First-principles data

Formula & Space group & System & Method & Theoretical band gap with SOC (negative for band overlap) [eV] \\
\hline
SnGe$_2$Si & I$\bar{4}$2d & temperature: 300, doping: 20 & r2SCAN's bands with HSE06's correction to the gap (with spin-orbit coupling) & 0.88 \\
2H-MoTe2 & P63/mmc & temperature: 300, doping: 20 & r2SCAN's bands with HSE06's correction to the gap (with spin-orbit coupling) & 1.17 \\
molybdenum sulfide selenide & P$\bar{6}$m2 & temperature: 300, doping: 20 & r2SCAN's bands with HSE06's correction to the gap (with spin-orbit coupling) & 0.99 \\